DFT results

CuAu9In2 in #123; r2SCAN; bulk elastic modulus: 135 GPa
Ba2CaTeO6 in Fm-3m; r2SCAN; bulk elastic modulus: 118 GPa
Sc3Te4 in #55; r2SCAN+rVV10; bulk elastic modulus: 47 GPa
CaYZn2 in Fm-3m; r2SCAN; bulk elastic modulus: 52 GPa